Simulation summary

Compound; Symmetry; System; Functional; Remark; Result
decomposition of surface-bound MoOCl4 to surface-bound MoCl4 and O on Mo(321) already carrying 10.8 O adatoms per nm²; -; slab cell with a surface area of 1.11 nm²; rev-vdW-DF2; "this method missed its lab check on clean surfaces' barriers; the layer rearranges into a higher form than its reference, and a lower one may exist; the barrier may be far too high, as the top wasn't joined to the reactant; no saddle, as the path falls straight to the products"; highest energy on the proposed pathway, relative to the vapor-phase reactant -2.79 eV
amorphous SiO2 (densified); -; reaction Si-O + HF → Si-F + H-O of one molecule with one Si-O bond, TS, one representative site with initial d(Si–O) = 1.63 Å and ∠Si–O–Si = 131°, attacked Si neighbors 4 O, leaving O neighbors 2 Si; r2SCAN+rVV10; "the glass is a bond-switching model; the highest of 2 saddles"; "QTAIM charge of the attacked Si center 3.27 e; q_Bader(leaving O) -1.57 e; q_Bader(F of the molecule) -0.81 e; partial charge (Bader) on the transferred H 0.70 e"
Ge(111) with one chemisorbed chlorine atom on every atop site; -; recoil ejection of Cl from the surface, 3.943 eV Cl recoil perpendicular to and away from the surface, outermost site, 1 Cl–Ge surface bond, cell area 1.25 nm², 0 K, one run; r2SCAN molecular dynamics; -; "pull-back force on Cl at 13.38 fs 2.51 eV/Å; pull-back force on Cl at 25.88 fs 2.04 eV/Å; pull-back force on Cl at 45.57 fs 1.39 eV/Å; pull-back force on Cl at 71.47 fs 0.50 eV/Å; pull-back force on Cl at 102.73 fs 0.25 eV/Å"
Zr adatom on free-standing 1L 1H-WS2 with a V_W + 3V_S defect complex of adjacent sites, cut from the upper face; -; in its adsorbed configuration, reached from the upper face; r2SCAN+rVV10; -; "Bader charge on the Zr atom 1.61 e; local magnetic moment on the Zr atom from Hirshfeld partitioning 0.29 μ_B; total magnetic moment 2 μ_B; r_min(Zr–S) 2.46 angstrom; r_min(Zr–W) 3.12 angstrom"
the reaction Al(N(CH3)2)(dmap)* → Al(N(CH3)2)* + dmap* on Al-terminated θ-CuAl2(001); -; dmap: 1-dimethylamino-2-propoxide; harmonic transition-state theory on rev-vdW-DF2; this method missed its lab check on barriers; "log10 of the forward rate coefficient in s⁻¹ at 200 °C -2.0; log10 of the forward rate coefficient in s⁻¹ at 300 °C 0.7; log10 of the forward rate coefficient in s⁻¹ at 400 °C 2.6; lg(k_rev/s⁻¹) at 300 °C, site-normalised, unit coverages 0.7"
gas-phase reaction TiCp(OMe)3 + NH3 → Ti(NH2)(OMe)3 + CpH; -; -; ωB97M-V//PBE0-D3(BJ); "not checked against measurements; the barrier from the reactants' complex may be much higher"; "HTS − ΣH(separated reactants) at 298 K, one step 123.5 kJ mol⁻¹; ΔG‡ (298 K, 1 bar), one step, relative to separated reactants 165 kJ mol⁻¹; ΔG‡ (500 K, 1 bar), one step, relative to separated reactants 195 kJ mol⁻¹; ΔG‡ (700 K, 1 bar), one step, relative to separated reactants 225 kJ mol⁻¹"
cubic Y2O3; Ia-3; interstitial H next to interstitial H, charge 0, atom: O with 1 H at 0.99 Å, 4 Y at 2.36 to 2.64 Å and 1 O at 2.79 Å, 1.0 Å from the defect; r2SCAN ΔSCF; such values missed their lab check; "O 1s core-level binding energy shift from the defect-free crystal 2.48 eV; initial-state term of ΔEB(O 1s) (defective minus perfect crystal) 1.75 eV; core-hole screening component of the oxygen 1s XPS chemical shift vs. the defect-free crystal 0.73 eV"
a free-standing (110) film of 7 cation layers cut from polar orthorhombic (Pca21) Hf0.5Zr0.5O2; -; polar axis c, Hf and Zr in alternate planes, bare; r2SCAN on r2SCAN+rVV10 geometries; not checked against measurements; "surface energy γ (mean of both faces) 1.81 J/m^2; energy above the bulk monoclinic (P21/c) polymorph 650.2 meV per cation; bulk energy difference ΔE, parent phase minus monoclinic (P21/c) phase 55.3 meV per cation; absolute value of the vacuum-level discontinuity across the film 0.15 eV"
amorphous HfO2 with 6.7 OH per nm²; -; reaction O-H* + EtI → O-C2H5* + HI (EtI = iodoethane), 1.19 nm² cell, gas at 10 Pa; transition-state theory on rev-vdW-DF2//r2SCAN+rVV10; "this method missed its lab check on sticking probabilities; one patch of a glass that a learned potential made; the saddle may be that of another motion"; "Arrhenius activation energy Ea with the adsorbed state as initial state, T = 250 °C 1.11 eV; log10 of the rate constant from the adsorbed state in s⁻¹ at 250 °C 1.3; log kb (base 10, backward reaction, s⁻¹) at 250 °C 6.3; log10 of the reaction probability at 250 °C -9.1"
HCOO/Co(0001); -; slab cell with a surface area of 0.85 nm²; optB88-vdW//rev-vdW-DF2; not checked against measurements; "integral formation energy per adsorbate at 8.2 nm⁻² coverage, vs. H2O(g), CH4(g) and H2(g) 1.01 eV; integral formation energy per adsorbate at 9.4 nm⁻² coverage, vs. H2O(g), CH4(g) and H2(g) 1.28 eV; integral formation energy per adsorbate at 10.6 nm⁻² coverage, vs. H2O(g), CH4(g) and H2(g) 1.52 eV"
one antimony atom substituting for nickel in the uppermost plane of the nickel-terminated (100) face of delta-Ni2Si; -; lattice constants ordered b < a < c; RPBE on rescaled rev-vdW-DF2 geometries; "the same calculation in rev-vdW-DF2 missed its lab check on pure metals; reference state: run without spin, though it may be magnetic"; segregation energy relative to the equivalent site 4.4 Å below the surface (negative if this site is favored) -3.96 eV
Be/Si co-substituted wurtzite GaN with cation-site fractions of 8.33% Be and 8.33% Si; -; relaxed lattice parameters and positions (zero stress), one Ga40Be4Si4N48 SQS, no configurational averaging; r2SCAN+rVV10; this method missed its lab check; "basal-plane high-frequency permittivity ε∞,11, 3 ∥ c 5.22; electronic contribution-only relative permittivity ε∞,33, 3 ∥ c 5.40"
hydroxylated monoclinic ZrO2(-111) surface (4.5 bridging OH/nm²); -; "Cl atom (in Cl3Hf; bonded to Hf, and to Zr of the surface) of the adsorbed product of the step O-H* + HfCl4 → O-HfCl3* + HCl, θ = 0.75 nm⁻²"; r2SCAN ΔSCF on r2SCAN+rVV10 geometries; "not checked against measurements; the product may have lower forms"; "Cl 2p3/2 binding energy minus that of Cl bonded to Hf in gaseous HfCl4 -3.16 eV; initial-state component of the Cl 2p3/2 binding energy shift with respect to Cl bound to Hf in gaseous HfCl4 -1.88 eV; core-hole screening part of the Cl 2p3/2 CLS relative to Cl bonded to Hf in an isolated HfCl4 molecule -1.28 eV"
Al2O3 on (001)-oriented Si; -; "Al atom (bonded to 5 O at 1.76 to 1.97 Å; 1.9 Å from the defect's centre; 2.1 Å into the amorphous Al2O3 from the interface) at an O vacancy (charge 0; 0.2 Å into the amorphous Al2O3 from the interface) in a stack"; r2SCAN ΔSCF on HSE06 geometries; "atoms' shifts narrowly missed their lab check; one small model of the interface; includes a wider rearrangement of the stack; the frozen core made Al's shifts 12% off in test molecules"; Al 2p binding energy shift with respect to the same atom without the defect -0.08 eV
the second intermediate in the aqueous cleavage of the Ge-Ge bond of GeH(GeH3)(OH)-GeH3 (a cluster model of germanium) by OH⁻; -; "3 further explicit waters, etchant at 1 mol/L, associative path; at this point: with the bond broken and a new group on the center"; B3LYP-D4/C-PCM; -; Ge–Ge(leaving group) distance 4.226 angstrom
Li2Tl; Cmcm; r2SCAN structure, axes a < c < b; LAK; -; "product of bulk resistivity and electron mean free path for current along a, with constant mean free path 14.8 ×10⁻¹⁶ Ω m²; ρ₀λ product along b (constant mean free path approximation) 19.1 ×10⁻¹⁶ Ω m²; product of bulk resistivity and electron mean free path for current along c, with constant mean free path 11.3 ×10⁻¹⁶ Ω m²; constant-mean-free-path ρλ (harmonic mean over the three principal axes) 14.4 ×10⁻¹⁶ Ω m²"